Computed values

[HISS] LiZn₂AlSe₄ (I4̄2m): θD from elastic constants = 287.6 K
[DFT-PBEsol] YO₂ (C2/m): θD from elastic constants = 455.0 K